* Ti4NbN4 (space group I4/m): DFT (PBEsol) energy of formation -1.71 eV/atom